crystal  system  theory  remark  result
OH-terminated α-cristobalite SiO2(101) with 4.9 single Si-OH groups per nm²  band of the O-H stretch of hydrogen-bonded OH bonded to Si (the 4th highest in wavenumber of 4 such; one mode per cell) at the reacting site before the step Si-O-H* + HfCl4 → Si-O-HfCl3* + HCl (earlier: SiCl4 binds at O-H and loses Cl as HCl, then H2O replaces the grafted group's Cl with OH, releasing HCl (three times)), cell area 1.6 nm²  DFT-PBEsol  -  mean bond distance of the stretching bonds 1.005 Å
dimerized Si(100) slab (2×1 reconstruction, one terminal H per dimer atom)  band of the B-H stretch of BH bonded to B and Si (one mode per cell) at the reacting site after the step Si-H* + B2H6 → Si-B2H5* + H2, cell area 1.2 nm²  DFT-PBEsol  the product may have lower forms  mean bond distance of the stretching bonds 1.203 Å
amorphous InGaZnO4 with 6.9 OH per nm²  band of the O-H stretch of OH bonded to Ga (one mode per cell) at the reacting site after the step O-H* + O-AlCl2* → (O)2AlCl* + HCl (earlier: AlCl3 monomer binds at O-H and loses Cl as HCl), 1.2 nm² cell  r2SCAN+rVV10  one small patch, and a learned potential made the glass; other bonds also changed, which the equation doesn't show; the product may have lower forms  mean bond distance of the stretching bonds 0.961 Å; Cartesian interatomic force constant along the bond 50.4 eV/Å²
hydroxylated monoclinic HfO2(001) slab carrying 7.6 bridging OH groups per square nanometer  band of the antisymmetric Hf-O stretch of O bonded to three Hf (mixed with the bend of OH bonded to three Hf; antisymmetric Hf-O stretch of OH bonded to two Hf; the 2nd highest in wavenumber of 3 such; one mode per cell) at the reacting site after the step O-H* + HfCl4 → O-HfCl3* + HCl, cell area 1.1 nm²  DFT-PBEsol  the product may have lower forms  mean bond distance of the stretching bonds 2.048 Å
Mo(110) with no preadsorbed species  band of the symmetric C-H stretch of CH3 bonded to C (one mode per cell) at the reacting site after the step ZnEt2 → ZnEt* + Et*, cell area 1.1 nm²  DFT-PBEsol  the product may have lower forms  mean bond distance of the stretching bonds 1.106 Å
O/Ir(111) at θ = 1/4 ML, fcc hollow sites, (2×2)  band of the C-H stretch of CH bonded to two C and Ru (the higher in wavenumber of 2 such; 7 modes per cell) at the reacting site after the step Ru(EtCp)2 → C14H17Ru* + H* (Ru(EtCp)2 dissociates at a C-H bond of an ethyl's CH3), cell area 1.0 nm²  rev-vdW-DF2  the product may have lower forms  mean bond distance of the stretching bonds 1.090 Å
Ru(0001), with a quarter layer of O in hcp hollows (2×2)  band of the C-C stretch of CH bonded to two C and Ru (the 3rd highest in wavenumber of 4 such; one mode per cell) at the reacting site after the step RuCp2 → Ru(C5H5)* + C5H5*, 1.0 nm² cell  r2SCAN+rVV10  the product may have lower forms  mean bond distance of the stretching bonds 1.429 Å; Cartesian interatomic force constant along the bond 27.9 eV/Å²